Calculated properties

Formula  Space group  Case  Theory  Work function [eV]  experiment
NbWS4  -  nanosheet  DFT (PBE)  5.89  -
HfMoN2  P-6m2, no. 187  (11-20) surface, slab thickness = 7.4 Å  DFT (PBE)  3.87  -
rutile VO2  P42/mnm, no. 136  (001) surface, slab thickness = 4.2 Å  DFT-LDA  4.67  VO2 (P21/c): work function = 4.81 eV
Fe  -  film, in (111) orientation,, thickness ≈ 8 Å  DFT-LDA  3.49  -